Relaxed structures from a DFT study of Hf at the (11-21)[1-100] symmetric tilt grain boundary in hcp Ru

They can include metastable forms and reference structures, such as a clean host or a free molecule. Learned potentials proposed many of the starting structures, and made any amorphous part.

A periodic cell (HfRu159), relaxed in r2SCAN with the first 28 atoms held:
160
Lattice="9.3673 0 0 -4.6836 8.9433 0 0 0 25.8807" pbc="T T T"
Ru 2.342 2.517 0
Ru 7.025 2.517 0
Ru 0 6.989 0
Ru 4.684 6.989 0
Ru 1.033 0.376 0.723
Ru 5.717 0.376 0.723
Ru -1.309 4.848 0.723
Ru 3.375 4.848 0.723
Ru 0.158 2.822 1.337
Ru 4.842 2.822 1.337
Ru -2.184 7.294 1.337
Ru 2.5 7.294 1.337
Ru 3.35 0.806 1.944
Ru 8.034 0.806 1.944
Ru 1.008 5.278 1.944
Ru 5.692 5.278 1.944
Ru 1.333 0.806 23.937
Ru 6.017 0.806 23.937
Ru -1.008 5.278 23.937
Ru 3.675 5.278 23.937
Ru -0.158 2.822 24.543
Ru 4.526 2.822 24.543
Ru -2.5 7.294 24.543
Ru 2.184 7.294 24.543
Ru 3.65 0.376 25.157
Ru 8.334 0.376 25.157
Ru 1.309 4.848 25.157
Ru 5.992 4.848 25.157
Ru 2.497 3.229 2.602
Ru 7.18 3.227 2.598
Ru 0.155 7.7 2.604
Ru 4.838 7.7 2.606
Ru 0.973 1.204 3.242
Ru 5.655 1.202 3.244
Ru -1.369 5.673 3.242
Ru 3.314 5.673 3.245
Ru 0.19 3.657 3.883
Ru 4.874 3.657 3.885
Ru -2.153 8.131 3.878
Ru 2.53 8.126 3.876
Ru 3.311 1.626 4.529
Ru 7.989 1.623 4.529
Ru 0.968 6.096 4.536
Ru 5.653 6.1 4.533
Ru 2.527 4.068 5.181
Ru 7.211 4.076 5.181
Ru 0.186 8.536 5.187
Ru 4.869 8.544 5.182
Ru 0.974 2.041 5.83
Ru 5.655 2.04 5.831
Ru -1.362 6.521 5.818
Ru 3.313 6.505 5.824
Ru 2.524 0.003 6.464
Ru 7.212 0.003 6.464
Ru 0.182 4.474 6.475
Ru 4.868 4.483 6.46
Ru 3.315 2.432 7.103
Ru 8.009 2.433 7.068
Ru 0.976 6.92 7.087
Ru 5.643 6.929 7.102
Ru 4.872 0.401 7.745
Ru -2.166 4.92 7.718
Ru 2.535 4.883 7.748
Ru 0.186 0.414 7.754
Ru 1.001 2.842 8.372
Ru 5.616 2.847 8.381
Ru -1.377 7.309 8.41
Ru 3.323 7.309 8.396
Ru 7.206 0.769 9.039
Ru 0.223 5.337 9.032
Ru 2.538 0.819 9.058
Ru 4.893 5.291 9.056
Hf -1.375 3.274 9.738
Ru 3.334 3.28 9.708
Ru -3.718 7.742 9.674
Ru 0.974 7.757 9.689
Ru 0.199 1.199 10.344
Ru 4.861 1.25 10.327
Ru 2.499 5.729 10.342
Ru -2.2 5.777 10.372
Ru 1.059 3.674 11.035
Ru 5.637 3.656 11.016
Ru -1.322 8.165 11.005
Ru 3.341 8.165 10.997
Ru 2.508 1.648 11.634
Ru 0.178 6.142 11.56
Ru 4.844 6.138 11.589
Ru 7.159 1.616 11.696
Ru 1.015 8.542 12.228
Ru -3.631 8.568 12.241
Ru 3.383 4.116 12.253
Ru -1.187 4.165 12.362
Ru 0.024 1.942 12.93
Ru 4.698 1.948 12.943
Ru -2.401 6.437 12.991
Ru 2.306 6.428 12.977
Ru 1.272 4.083 13.658
Ru 5.998 4.071 13.659
Ru -1.05 8.562 13.67
Ru 3.648 8.564 13.672
Ru 2.174 1.646 14.302
Ru 6.852 1.639 14.324
Ru -0.172 6.099 14.27
Ru 4.526 6.093 14.265
Ru -1.017 3.653 14.924
Ru 3.69 3.651 14.913
Ru -3.362 8.118 14.895
Ru 1.329 8.115 14.898
Ru -0.157 1.231 15.564
Ru 4.526 1.227 15.56
Ru -2.512 5.707 15.566
Ru 2.172 5.7 15.553
Ru 1.367 3.258 16.207
Ru 6.038 3.259 16.205
Ru -0.977 7.73 16.196
Ru 3.705 7.731 16.19
Ru 2.147 0.804 16.839
Ru 6.831 0.806 16.844
Ru -0.193 5.278 16.837
Ru 4.487 5.283 16.84
Ru -0.97 2.839 17.498
Ru 3.71 2.841 17.489
Ru -3.315 7.308 17.49
Ru 1.37 7.309 17.487
Ru -0.19 0.395 18.136
Ru 4.495 0.396 18.136
Ru -2.531 4.869 18.142
Ru 2.153 4.87 18.141
Ru 1.367 2.429 18.781
Ru 6.052 2.429 18.785
Ru -0.974 6.903 18.782
Ru 3.709 6.903 18.782
Ru -0.185 4.464 19.419
Ru 4.498 4.464 19.416
Ru -2.528 8.935 19.419
Ru 2.156 8.933 19.421
Ru -0.974 2.026 20.055
Ru 3.71 2.028 20.054
Ru -3.316 6.5 20.055
Ru 1.367 6.5 20.054
Ru 2.154 4.059 20.698
Ru 6.838 4.059 20.699
Ru -0.189 8.531 20.698
Ru 4.496 8.531 20.699
Ru 1.373 1.618 21.348
Ru 6.056 1.618 21.348
Ru -0.969 6.09 21.347
Ru 3.714 6.09 21.346
Ru -0.19 3.648 21.999
Ru 4.493 3.649 21.998
Ru -2.532 8.121 21.998
Ru 2.151 8.121 21.998
Ru 3.709 1.198 22.637
Ru 8.393 1.198 22.637
Ru 1.368 5.669 22.636
Ru 6.052 5.669 22.636
Ru 2.185 3.225 23.277
Ru 6.868 3.225 23.276
Ru -0.158 7.696 23.277
Ru 4.526 7.696 23.276

A slab (HfRu160, net moment 3.3 μB), relaxed in r2SCAN with the first 28 atoms held:
161
Lattice="9.3673 0 0 -4.6836 8.9433 0 0 0 37.85" pbc="T T F"
Ru 1.324 0.808 16.659
Ru 6.008 0.808 16.659
Ru -1.018 5.279 16.659
Ru 3.666 5.279 16.659
Ru -0.171 2.824 17.26
Ru 4.512 2.824 17.26
Ru -2.513 7.295 17.26
Ru 2.17 7.295 17.26
Ru 3.639 0.375 17.881
Ru 8.323 0.375 17.881
Ru 1.298 4.847 17.881
Ru 5.981 4.847 17.881
Ru 2.342 2.521 18.608
Ru 7.025 2.521 18.608
Ru 0 6.993 18.608
Ru 4.683 6.993 18.608
Ru 1.017 0.392 19.326
Ru 5.701 0.392 19.326
Ru -1.324 4.863 19.326
Ru 3.359 4.863 19.326
Ru 0.151 2.844 19.934
Ru 4.834 2.844 19.934
Ru -2.191 7.316 19.934
Ru 2.492 7.316 19.934
Ru 3.34 0.829 20.549
Ru 8.024 0.829 20.549
Ru 0.998 5.301 20.549
Ru 5.682 5.301 20.549
Ru 1.374 4.048 6.498
Ru 6.057 4.047 6.498
Ru -0.969 8.518 6.498
Ru 3.716 8.52 6.498
Ru 2.156 1.638 7.054
Ru 6.84 1.637 7.054
Ru -0.185 6.108 7.053
Ru 4.498 6.109 7.053
Ru -0.954 3.683 7.613
Ru 3.73 3.682 7.612
Ru -3.296 8.154 7.613
Ru 1.388 8.155 7.613
Ru -0.179 1.22 8.224
Ru 4.504 1.22 8.223
Ru -2.521 5.691 8.223
Ru 2.163 5.691 8.224
Ru 1.352 3.259 8.922
Ru 6.036 3.259 8.922
Ru -0.989 7.731 8.922
Ru 3.694 7.731 8.922
Ru 2.14 0.817 9.546
Ru 6.824 0.817 9.546
Ru -0.202 5.289 9.546
Ru 4.482 5.289 9.546
Ru -0.976 2.84 10.2
Ru 3.708 2.84 10.2
Ru -3.318 7.312 10.2
Ru 1.366 7.312 10.2
Ru -0.197 0.406 10.841
Ru 4.486 0.406 10.841
Ru -2.539 4.878 10.841
Ru 2.144 4.878 10.841
Ru 1.363 2.434 11.5
Ru 6.047 2.434 11.5
Ru -0.978 6.905 11.5
Ru 3.705 6.906 11.5
Ru -0.194 4.467 12.13
Ru 4.49 4.467 12.13
Ru -2.536 8.939 12.13
Ru 2.148 8.939 12.13
Ru -0.981 2.031 12.766
Ru 3.703 2.031 12.766
Ru -3.322 6.503 12.766
Ru 1.361 6.503 12.767
Ru 2.146 4.063 13.412
Ru 6.83 4.063 13.412
Ru -0.196 8.534 13.412
Ru 4.488 8.534 13.412
Ru 1.364 1.619 14.065
Ru 6.048 1.619 14.066
Ru -0.978 6.091 14.066
Ru 3.706 6.091 14.066
Ru -0.199 3.651 14.716
Ru 4.484 3.651 14.716
Ru -2.541 8.122 14.716
Ru 2.142 8.122 14.716
Ru 3.701 1.198 15.355
Ru 8.385 1.198 15.354
Ru 1.359 5.67 15.354
Ru 6.043 5.67 15.354
Ru 2.178 3.226 15.995
Ru 6.861 3.227 15.995
Ru -0.165 7.699 15.995
Ru 4.519 7.698 15.996
Ru 2.49 3.249 21.212
Ru 7.174 3.247 21.212
Ru 0.146 7.719 21.21
Ru 4.832 7.72 21.212
Ru 0.963 1.222 21.85
Ru 5.644 1.222 21.853
Ru -1.381 5.694 21.85
Ru 3.303 5.693 21.851
Ru 0.177 3.672 22.487
Ru 4.861 3.671 22.489
Ru -2.163 8.146 22.488
Ru 2.52 8.146 22.489
Ru 3.299 1.643 23.145
Ru 7.983 1.641 23.144
Ru 0.957 6.114 23.142
Ru 5.642 6.11 23.139
Ru 2.518 4.079 23.79
Ru 7.201 4.08 23.789
Ru 0.175 8.557 23.795
Ru 4.858 8.552 23.789
Ru 0.957 2.053 24.434
Ru 5.644 2.053 24.434
Ru -1.383 6.52 24.433
Ru 3.299 6.524 24.431
Ru 2.512 0.023 25.071
Ru 7.201 0.021 25.075
Ru 0.172 4.489 25.075
Ru 4.856 4.493 25.075
Ru 3.301 2.456 25.72
Ru 7.983 2.455 25.723
Ru 0.957 6.928 25.716
Ru 5.643 6.931 25.71
Ru 0.179 0.423 26.352
Ru 4.865 0.428 26.359
Ru -2.168 4.894 26.354
Ru 2.52 4.893 26.353
Ru 0.954 2.869 27.013
Ru 5.641 2.875 27.018
Ru -1.386 7.336 26.987
Ru 3.296 7.337 27.012
Ru 4.85 5.319 27.645
Ru 2.519 0.838 27.653
Ru 7.205 0.827 27.666
Ru 0.173 5.301 27.657
Ru -1.381 3.274 28.311
Ru 3.304 3.273 28.316
Ru -3.727 7.739 28.298
Ru 0.953 7.752 28.297
Ru 0.172 1.226 28.944
Ru 4.846 1.244 28.932
Ru -2.176 5.72 28.905
Ru 2.494 5.734 28.901
Ru 0.97 3.665 29.62
Ru 5.663 3.692 29.609
Ru 3.322 8.13 29.605
Ru -1.381 8.152 29.591
Ru 2.52 1.638 30.244
Ru 7.286 1.645 30.235
Ru 0.193 6.106 30.239
Ru 4.88 6.128 30.259
Ru -1.389 4.121 30.803
Ru 3.258 4.16 30.793
Ru -3.71 8.553 30.824
Ru 0.876 8.556 30.855
Ru 0.171 2.022 31.392
Ru -2.164 6.5 31.378
Ru 2.505 6.551 31.354
Hf 4.866 2.164 31.587
Ru -1.298 8.854 32.029

A slab (HfRu159, net moment 2.9 μB), relaxed in r2SCAN with the first 28 atoms held:
160
Lattice="9.3673 0 0 -4.6836 8.9433 0 0 0 37.85" pbc="T T F"
Ru 1.324 0.808 16.659
Ru 6.008 0.808 16.659
Ru -1.018 5.279 16.659
Ru 3.666 5.279 16.659
Ru -0.171 2.824 17.26
Ru 4.512 2.824 17.26
Ru -2.513 7.295 17.26
Ru 2.17 7.295 17.26
Ru 3.639 0.375 17.881
Ru 8.323 0.375 17.881
Ru 1.298 4.847 17.881
Ru 5.981 4.847 17.881
Ru 2.342 2.521 18.608
Ru 7.025 2.521 18.608
Ru 0 6.993 18.608
Ru 4.683 6.993 18.608
Ru 1.017 0.392 19.326
Ru 5.701 0.392 19.326
Ru -1.324 4.863 19.326
Ru 3.359 4.863 19.326
Ru 0.151 2.844 19.934
Ru 4.834 2.844 19.934
Ru -2.191 7.316 19.934
Ru 2.492 7.316 19.934
Ru 3.34 0.829 20.549
Ru 8.024 0.829 20.549
Ru 0.998 5.301 20.549
Ru 5.682 5.301 20.549
Ru 1.373 4.048 6.498
Ru 6.056 4.047 6.498
Ru -0.969 8.518 6.498
Ru 3.715 8.519 6.498
Ru 2.156 1.637 7.053
Ru 6.84 1.636 7.053
Ru -0.186 6.108 7.054
Ru 4.497 6.109 7.054
Ru -0.954 3.683 7.613
Ru 3.73 3.682 7.613
Ru -3.296 8.154 7.612
Ru 1.388 8.154 7.613
Ru -0.179 1.22 8.224
Ru 4.504 1.22 8.223
Ru -2.521 5.691 8.223
Ru 2.163 5.691 8.224
Ru 1.352 3.259 8.922
Ru 6.036 3.259 8.922
Ru -0.99 7.731 8.922
Ru 3.694 7.731 8.922
Ru 2.14 0.817 9.546
Ru 6.824 0.817 9.546
Ru -0.202 5.289 9.546
Ru 4.482 5.289 9.546
Ru -0.976 2.84 10.2
Ru 3.708 2.84 10.2
Ru -3.318 7.312 10.2
Ru 1.366 7.312 10.2
Ru -0.197 0.406 10.841
Ru 4.486 0.406 10.841
Ru -2.539 4.878 10.841
Ru 2.144 4.878 10.841
Ru 1.363 2.434 11.5
Ru 6.047 2.434 11.5
Ru -0.978 6.905 11.5
Ru 3.705 6.905 11.5
Ru -0.194 4.467 12.13
Ru 4.49 4.467 12.13
Ru -2.536 8.939 12.13
Ru 2.148 8.939 12.13
Ru -0.981 2.031 12.766
Ru 3.703 2.031 12.766
Ru -3.323 6.503 12.767
Ru 1.361 6.503 12.766
Ru 2.146 4.063 13.412
Ru 6.83 4.063 13.412
Ru -0.196 8.534 13.412
Ru 4.487 8.534 13.412
Ru 1.364 1.619 14.065
Ru 6.048 1.619 14.065
Ru -0.978 6.091 14.065
Ru 3.706 6.091 14.066
Ru -0.199 3.651 14.716
Ru 4.484 3.651 14.716
Ru -2.541 8.122 14.716
Ru 2.143 8.122 14.716
Ru 3.701 1.198 15.355
Ru 8.385 1.198 15.355
Ru 1.359 5.67 15.355
Ru 6.043 5.67 15.355
Ru 2.177 3.227 15.995
Ru 6.861 3.226 15.995
Ru -0.165 7.698 15.995
Ru 4.519 7.698 15.995
Ru 2.489 3.248 21.211
Ru 7.174 3.248 21.212
Ru 0.148 7.719 21.212
Ru 4.831 7.718 21.209
Ru 5.647 1.221 21.849
Ru 3.303 5.693 21.85
Ru 0.96 1.222 21.852
Ru -1.381 5.693 21.851
Ru 0.177 3.671 22.488
Ru 4.861 3.67 22.485
Ru -2.165 8.144 22.488
Ru 2.521 8.145 22.488
Ru 3.299 1.641 23.141
Ru 7.982 1.641 23.144
Ru 0.958 6.111 23.141
Ru 5.64 6.113 23.141
Ru 2.518 4.082 23.791
Ru 7.2 4.08 23.789
Ru 0.175 8.551 23.787
Ru 4.86 8.557 23.796
Ru 0.96 2.053 24.433
Ru 5.639 2.052 24.432
Ru -1.384 6.523 24.434
Ru 3.3 6.523 24.438
Ru 2.516 0.021 25.075
Ru 7.194 0.019 25.073
Ru 0.172 4.49 25.074
Ru 4.855 4.492 25.074
Ru 3.299 2.454 25.721
Ru 7.983 2.454 25.717
Ru 0.958 6.929 25.712
Ru 5.646 6.926 25.714
Ru 4.863 0.422 26.346
Ru 0.178 0.42 26.35
Ru -2.163 4.89 26.355
Ru 2.516 4.897 26.354
Ru 0.954 2.874 27.011
Ru 5.637 2.868 27.006
Ru -1.382 7.328 27.012
Ru 3.298 7.343 27.008
Ru 0.176 5.312 27.649
Ru 4.857 5.3 27.646
Ru 2.519 0.834 27.665
Ru 7.201 0.829 27.654
Ru -1.381 3.268 28.308
Ru 3.295 3.285 28.302
Ru -3.735 7.749 28.297
Ru 0.956 7.742 28.308
Ru 0.154 1.242 28.91
Ru 4.824 1.238 28.919
Ru -2.181 5.726 28.916
Ru 2.511 5.729 28.929
Ru 0.971 3.666 29.634
Ru 5.642 3.695 29.611
Ru -1.349 8.132 29.619
Ru 3.326 8.16 29.647
Ru 2.594 1.677 30.231
Ru 7.175 1.673 30.2
Ru 0.209 6.119 30.249
Ru 4.88 6.118 30.235
Ru -1.389 4.124 30.777
Ru 3.296 4.104 30.798
Ru -3.668 8.496 30.789
Ru 0.962 8.558 30.805
Ru 4.878 2.05 31.361
Ru -2.137 6.514 31.372
Ru 2.529 6.514 31.37
Hf 0.05 1.909 31.514

A slab (HfRu160, net moment 3.1 μB), relaxed in r2SCAN with the first 28 atoms held:
161
Lattice="9.3673 0 0 -4.6836 8.9433 0 0 0 37.85" pbc="T T F"
Ru 1.324 0.808 16.659
Ru 6.008 0.808 16.659
Ru -1.018 5.279 16.659
Ru 3.666 5.279 16.659
Ru -0.171 2.824 17.26
Ru 4.512 2.824 17.26
Ru -2.513 7.295 17.26
Ru 2.17 7.295 17.26
Ru 3.639 0.375 17.881
Ru 8.323 0.375 17.881
Ru 1.298 4.847 17.881
Ru 5.981 4.847 17.881
Ru 2.342 2.521 18.608
Ru 7.025 2.521 18.608
Ru 0 6.993 18.608
Ru 4.683 6.993 18.608
Ru 1.017 0.392 19.326
Ru 5.701 0.392 19.326
Ru -1.324 4.863 19.326
Ru 3.359 4.863 19.326
Ru 0.151 2.844 19.934
Ru 4.834 2.844 19.934
Ru -2.191 7.316 19.934
Ru 2.492 7.316 19.934
Ru 3.34 0.829 20.549
Ru 8.024 0.829 20.549
Ru 0.998 5.301 20.549
Ru 5.682 5.301 20.549
Hf -0.095 1.895 5.699
Ru 6.029 4.04 6.478
Ru 1.375 4.074 6.458
Ru -0.954 8.548 6.496
Ru 3.662 8.46 6.461
Ru 2.155 1.636 7.029
Ru 6.785 1.647 7.012
Ru -0.189 6.1 7.045
Ru 4.5 6.108 7.042
Ru -0.977 3.658 7.589
Ru 3.723 3.678 7.607
Ru -3.318 8.139 7.591
Ru 1.362 8.152 7.603
Ru -2.52 5.694 8.218
Ru 2.177 5.722 8.249
Ru -0.181 1.197 8.26
Ru 4.521 1.212 8.271
Ru 1.356 3.259 8.895
Ru 6.048 3.261 8.913
Ru -0.995 7.729 8.918
Ru 3.699 7.72 8.943
Ru 2.138 0.812 9.543
Ru 6.827 0.814 9.542
Ru 4.492 5.28 9.549
Ru -0.195 5.305 9.552
Ru -0.973 2.841 10.198
Ru 3.701 2.837 10.2
Ru -3.319 7.315 10.191
Ru 1.36 7.309 10.196
Ru 4.483 0.405 10.848
Ru -2.533 4.882 10.834
Ru 2.143 4.875 10.832
Ru -0.196 0.4 10.864
Ru 1.363 2.437 11.492
Ru 6.048 2.436 11.493
Ru -0.979 6.909 11.503
Ru 3.703 6.9 11.497
Ru -0.192 4.467 12.129
Ru 4.49 4.468 12.128
Ru -2.533 8.941 12.129
Ru 2.148 8.94 12.129
Ru -0.984 2.034 12.772
Ru 3.707 2.03 12.77
Ru -3.322 6.5 12.764
Ru 1.362 6.503 12.767
Ru 2.147 4.061 13.411
Ru 6.829 4.062 13.411
Ru -0.195 8.534 13.419
Ru 4.487 8.535 13.411
Ru 1.363 1.621 14.064
Ru 6.048 1.62 14.065
Ru -0.979 6.09 14.064
Ru 3.705 6.09 14.066
Ru 4.485 3.65 14.716
Ru -0.199 3.65 14.714
Ru -2.542 8.123 14.715
Ru 2.144 8.122 14.717
Ru 3.7 1.198 15.355
Ru 8.386 1.199 15.354
Ru 1.359 5.67 15.352
Ru 6.043 5.671 15.353
Ru 2.177 3.227 15.994
Ru 6.862 3.227 15.995
Ru -0.165 7.698 15.995
Ru 4.519 7.698 15.997
Ru 2.49 3.248 21.213
Ru 7.174 3.248 21.212
Ru 0.148 7.72 21.213
Ru 4.832 7.72 21.212
Ru 0.962 1.221 21.85
Ru 5.645 1.222 21.85
Ru -1.38 5.693 21.85
Ru 3.304 5.693 21.85
Ru 0.177 3.672 22.487
Ru 4.861 3.672 22.487
Ru -2.165 8.143 22.487
Ru 2.519 8.144 22.487
Ru 3.298 1.64 23.141
Ru 7.982 1.64 23.141
Ru 0.957 6.112 23.141
Ru 5.64 6.111 23.141
Ru 2.517 4.081 23.789
Ru 7.201 4.081 23.789
Ru 0.175 8.552 23.789
Ru 4.859 8.552 23.789
Ru 0.957 2.053 24.435
Ru 5.641 2.053 24.435
Ru -1.385 6.524 24.435
Ru 3.299 6.524 24.435
Ru 2.515 0.02 25.076
Ru 7.198 0.02 25.076
Ru 0.173 4.492 25.076
Ru 4.857 4.492 25.076
Ru 3.3 2.455 25.716
Ru 7.984 2.456 25.716
Ru 0.958 6.927 25.716
Ru 5.642 6.927 25.716
Ru 0.176 0.423 26.351
Ru 4.86 0.423 26.351
Ru -2.165 4.894 26.351
Ru 2.518 4.894 26.351
Ru 0.955 2.869 27.009
Ru 5.639 2.869 27.009
Ru -1.387 7.341 27.009
Ru 3.297 7.341 27.009
Ru 2.52 0.831 27.649
Ru 7.203 0.831 27.649
Ru 0.178 5.302 27.649
Ru 4.862 5.302 27.65
Ru -1.389 3.279 28.304
Ru 3.295 3.279 28.304
Ru -3.731 7.751 28.304
Ru 0.953 7.751 28.304
Ru 0.164 1.25 28.926
Ru 4.847 1.25 28.927
Ru -2.178 5.721 28.927
Ru 2.505 5.721 28.927
Ru 0.974 3.681 29.624
Ru 5.658 3.681 29.625
Ru -1.368 8.153 29.625
Ru 3.316 8.153 29.625
Ru 2.541 1.672 30.236
Ru 7.225 1.672 30.236
Ru 0.2 6.144 30.235
Ru 4.883 6.144 30.236
Ru -1.375 4.098 30.796
Ru 3.309 4.098 30.796
Ru -3.717 8.571 30.795
Ru 0.967 8.57 30.795
Ru 0.185 2.038 31.351
Ru 4.869 2.038 31.352
Ru -2.157 6.509 31.352
Ru 2.527 6.51 31.351

A slab (HfRu159, net moment 4 μB), relaxed in r2SCAN with the first 28 atoms held:
160
Lattice="9.3673 0 0 -4.6836 8.9433 0 0 0 37.85" pbc="T T F"
Ru 1.324 0.808 16.659
Ru 6.008 0.808 16.659
Ru -1.018 5.279 16.659
Ru 3.666 5.279 16.659
Ru -0.171 2.824 17.26
Ru 4.512 2.824 17.26
Ru -2.513 7.295 17.26
Ru 2.17 7.295 17.26
Ru 3.639 0.375 17.881
Ru 8.323 0.375 17.881
Ru 1.298 4.847 17.881
Ru 5.981 4.847 17.881
Ru 2.342 2.521 18.608
Ru 7.025 2.521 18.608
Ru 0 6.993 18.608
Ru 4.683 6.993 18.608
Ru 1.017 0.392 19.326
Ru 5.701 0.392 19.326
Ru -1.324 4.863 19.326
Ru 3.359 4.863 19.326
Ru 0.151 2.844 19.934
Ru 4.834 2.844 19.934
Ru -2.191 7.316 19.934
Ru 2.492 7.316 19.934
Ru 3.34 0.829 20.549
Ru 8.024 0.829 20.549
Ru 0.998 5.301 20.549
Ru 5.682 5.301 20.549
Ru 6.054 4.212 6.428
Ru 1.376 4.039 6.484
Ru 3.603 8.375 6.473
Ru -0.959 8.514 6.495
Hf 6.813 1.715 6.81
Ru 2.162 1.624 7.033
Ru -0.196 6.124 7.053
Ru 4.48 6.097 7.07
Ru -0.913 3.72 7.633
Ru 3.752 3.692 7.609
Ru -3.287 8.14 7.612
Ru 1.407 8.119 7.566
Ru -0.183 1.187 8.227
Ru 4.458 1.202 8.237
Ru 2.163 5.67 8.231
Ru -2.503 5.677 8.264
Ru 1.344 3.246 8.916
Ru 6.044 3.261 8.893
Ru -0.996 7.718 8.934
Ru 3.704 7.731 8.945
Ru 2.134 0.802 9.535
Ru 6.841 0.806 9.545
Ru -0.191 5.302 9.565
Ru 4.484 5.287 9.557
Ru -0.973 2.832 10.177
Ru 3.708 2.844 10.194
Ru -3.321 7.306 10.204
Ru 1.363 7.314 10.212
Ru -0.194 0.416 10.835
Ru 4.482 0.408 10.831
Ru -2.533 4.876 10.846
Ru 2.144 4.873 10.841
Ru 1.367 2.435 11.498
Ru 6.045 2.434 11.485
Ru -0.978 6.904 11.502
Ru 3.706 6.908 11.502
Ru -0.194 4.462 12.129
Ru 4.491 4.466 12.13
Ru -2.538 8.939 12.136
Ru 2.143 8.942 12.127
Ru -0.979 2.031 12.765
Ru 3.705 2.03 12.761
Ru -3.323 6.504 12.773
Ru 1.36 6.501 12.768
Ru 2.147 4.062 13.413
Ru 6.829 4.059 13.413
Ru -0.196 8.535 13.415
Ru 4.49 8.536 13.414
Ru 1.364 1.62 14.067
Ru 6.046 1.62 14.065
Ru -0.978 6.088 14.066
Ru 3.705 6.09 14.065
Ru -0.199 3.649 14.715
Ru 4.485 3.651 14.714
Ru -2.541 8.12 14.717
Ru 2.141 8.124 14.709
Ru 3.701 1.198 15.354
Ru 8.384 1.2 15.351
Ru 1.36 5.671 15.354
Ru 6.042 5.669 15.355
Ru 2.178 3.225 15.996
Ru 6.861 3.225 15.994
Ru -0.165 7.698 15.993
Ru 4.519 7.699 15.994
Ru 2.49 3.248 21.213
Ru 7.173 3.247 21.212
Ru 0.148 7.719 21.213
Ru 4.832 7.719 21.213
Ru 0.962 1.221 21.85
Ru -1.38 5.693 21.85
Ru 5.645 1.222 21.85
Ru 3.304 5.693 21.85
Ru 0.177 3.672 22.487
Ru 4.861 3.672 22.487
Ru -2.165 8.143 22.487
Ru 2.519 8.144 22.487
Ru 3.298 1.64 23.141
Ru 7.982 1.64 23.141
Ru 0.956 6.111 23.141
Ru 5.64 6.111 23.141
Ru 2.517 4.081 23.789
Ru 7.201 4.081 23.789
Ru 0.175 8.552 23.789
Ru 4.859 8.552 23.789
Ru 0.957 2.053 24.435
Ru 5.641 2.053 24.435
Ru -1.385 6.524 24.435
Ru 3.299 6.524 24.435
Ru 2.515 0.02 25.076
Ru 7.198 0.02 25.076
Ru 0.173 4.492 25.076
Ru 4.857 4.492 25.076
Ru 3.3 2.456 25.716
Ru 7.984 2.456 25.716
Ru 0.958 6.927 25.716
Ru 5.642 6.927 25.716
Ru 0.176 0.423 26.351
Ru 4.86 0.423 26.351
Ru -2.166 4.894 26.351
Ru 2.518 4.894 26.351
Ru 0.955 2.869 27.009
Ru 5.639 2.869 27.009
Ru -1.387 7.341 27.009
Ru 3.297 7.341 27.009
Ru 2.52 0.831 27.65
Ru 7.203 0.831 27.649
Ru 0.178 5.302 27.65
Ru 4.861 5.302 27.65
Ru -1.389 3.279 28.304
Ru 3.295 3.279 28.304
Ru -3.731 7.751 28.304
Ru 0.953 7.751 28.304
Ru 0.164 1.25 28.927
Ru 4.847 1.25 28.927
Ru -2.178 5.721 28.927
Ru 2.505 5.721 28.927
Ru 0.974 3.681 29.625
Ru 5.657 3.681 29.625
Ru -1.368 8.153 29.625
Ru 3.316 8.153 29.625
Ru 2.541 1.672 30.236
Ru 7.225 1.672 30.236
Ru 0.2 6.144 30.236
Ru 4.883 6.144 30.236
Ru -1.375 4.098 30.796
Ru 3.308 4.098 30.796
Ru -3.717 8.57 30.796
Ru 0.967 8.57 30.796
Ru 0.185 2.038 31.352
Ru 4.869 2.038 31.352
Ru -2.157 6.509 31.352
Ru 2.527 6.509 31.352
